{"compound": "LuRu2", "space_group": "Fd-3m", "method": "WC", "volume per atom [Å^3/atom]": 16.8}